Calculated properties

monoclinic hafnia (space group P21/c), W replacing Hf, total spin moment of 2 μB in the -2 charge state and 1 μB in the -3 charge state, with a metastable structure in the -3 charge state by HSE06 (remark: one charge is never the lowest (negative U); the same atoms are lower as another defect; one charge would lose its carrier to a band; the host also self-traps holes; such energies were too low in their lab check) -> vertical emission energy if radiative (hole capture at charge -3) 4.67 eV